Computed values

Within PET-OMAD-S (machine-learned potential), W₂B₃ (space group Imm2, orthorhombic) is found to have a minimum optical phonon frequency ω_min at the Γ point (imaginary modes negative) of 142.2 cm-1.